## rhombohedral InBi2Te4 (R-3m, no. 166), two-dimensional crystal, 2-layer stack
HISS results
density of states within about 0.2 eV of the Fermi energy: 0.393 states/eV per atom

## tetragonal Ti2VGe2 (P4/mbm, no. 127)
LDA results
density of states within about 0.2 eV of the Fermi energy: 0.613 states/eV per atom

## tetragonal Mg2Sc3Cu (110) (P4/mmm, no. 123), film 4.6 angstroms in thickness
PBEsol results
density of states within about 0.2 eV of the Fermi energy: 1.132 states/eV per atom

## Sc2CuS, (110) film, about 10 Å thick (on the ordered crystal's own axes), with Lu for the outermost Sc
HSE06 results
density of states within about 0.2 eV of the Fermi energy: 0.493 states/eV per atom

## tetragonal Ba8La (I4/mmm, no. 139)
r2SCAN results
density of states within about 0.2 eV of the Fermi energy: 1.676 states/eV per atom

## RbWCl6 (R-3m), (11-20) surface, 14.2 Å film
r2SCAN+SOC results
density of states within about 0.2 eV of the Fermi energy: 1.126 states/eV per atom

## tetragonal CaRhGeSi2 (100) (I4mm, no. 107), film 8.3 angstroms in thickness
PBEsol results
remark: doubtful
density of states within about 0.2 eV of the Fermi energy: 0.501 states/eV per atom

## tetragonal Sc2Ti2CBi2 (I4/mmm, no. 139)
r2SCAN results
density of states within about 0.2 eV of the Fermi energy: 0.727 states/eV per atom